Computed values

* VMn2B4(110) (Immm): DFT (r2SCAN) work function φ 4.72 eV